r2SCAN run on Al3La3Si2 [Cmcm, no. 63] finished: states at the Fermi level = 0.60 per eV per atom